## PtCu$_2$ (Fm-3m)
SCAN results
heat of formation: 0.2 eV atom⁻¹

## AlCl3 (R-3c)
DFT (PBEsol) results
heat of formation: -1.5 eV atom⁻¹
measured: AlCl3 (C2/m): formation enthalpy = -166.2 kcal/mol, or -1.802 eV/atom (298 K)

## Mg$_3$InN (Pm-3m)
DFT-LDA results
heat of formation: -0.5 eV atom⁻¹

## Sn$_3$GeS$_6$Se$_2$ (P3m1)
optB86b-vdW results
remark: doubtful: it includes the strain energy of another functional's geometry
heat of formation: -0.4 eV atom⁻¹

## Mg3CdSe4 (Cmmm)
DFT (PBEsol) results
heat of formation: -1.1 eV atom⁻¹

## ZnZrNi$_2$ (P4/mmm)
SevenNet-l3i5 (machine-learned potential) results
heat of formation: -0.3 eV atom⁻¹

## VGe2 (I4/mmm)
RPA@r2SCAN results
heat of formation: -0.1 eV atom⁻¹

## La$_3$TaO$_7$ (C222$_1$)
HSE06 hybrid DFT results
heat of formation: -3.5 eV atom⁻¹

## diarsenic pentaselenide (Fdd2)
r2SCAN meta-GGA results
heat of formation: -0.1 eV atom⁻¹

## MgY$_2$Al$_7$ (P-4m2)
DFT (PBEsol) results
heat of formation: -0.2 eV atom⁻¹

## TiV2C (Cmcm)
LAK results
remark: doubtful: it includes the strain energy of another functional's geometry
heat of formation: -0.4 eV atom⁻¹

## ZrSnSSe$_3$ (Cm)
HSE06+D3(BJ) results
heat of formation: -1.1 eV atom⁻¹

## CaLaZnIn (F-43m)
DFT (PBEsol) results
heat of formation: -0.4 eV atom⁻¹

## NiAl$_2$ (Fm-3m)
RPA@r2SCAN results
heat of formation: -0.4 eV atom⁻¹

## Ca$_4$PtPd (C2/m)
r2SCAN meta-GGA results
heat of formation: -0.5 eV atom⁻¹

## LuGeTe (P4/nmm)
DFT-LDA results
heat of formation: -0.9 eV atom⁻¹

## Cd$_2$ZnSe$_3$ (Cmc2$_1$)
DFT-LDA results
remark: doubtful: it includes the strain energy of another functional's geometry
heat of formation: -0.6 eV atom⁻¹

## PoGa$_2$Se$_4$ (I4/m)
r2SCAN meta-GGA results
heat of formation: -0.6 eV atom⁻¹

## HgSb2S2Cl2 (C2/m)
PBEsol+D3 results
remark: doubtful: it includes the strain energy of another functional's geometry
heat of formation: -0.5 eV atom⁻¹

## SrMgPdZn (R3m)
BEEF-vdW results
heat of formation: -0.5 eV atom⁻¹

## HfTiNbSn (P4mm)
r2SCAN+SOC results
heat of formation: -0.3 eV atom⁻¹

## Nb$_6$GaBi (Pm-3)
r2SCAN meta-GGA results
heat of formation: -0.1 eV atom⁻¹

## BaPt$_3$P (P4mm)
DFT (PBEsol) results
heat of formation: -0.8 eV atom⁻¹

## Cd$_3$Zn$_3$SeOTe$_4$ (Cm)
MACE-MPA-0 (machine-learned potential) results
heat of formation: -0.5 eV atom⁻¹